r2SCAN+U, at 300 K with vibrations run on quadruple perovskite LaCu3Cr4O12 finished: r2SCAN+U volume at room temperature including vibrational effects = 9.91 A^3/atom